Computed values

Compound & Case & Method & Remark & Switching barrier [meV per formula unit] & Energy of the reversed state relative to the start, with the dopants left in place [meV per formula unit] \\
\hline
gallium-doped wurtzite Al$_{0.75}$Sc$_{0.25}$N (33.3% of cation sites) & stress-free, one Al$_{20}$Ga$_{16}$Sc$_{12}$N$_{48}$ SQS, homogeneous ferroelectric reversal along the path through the layered-hexagonal nonpolar reference & r²SCAN+rVV10 & not checked against measurements & 202.9 & 3.6 \\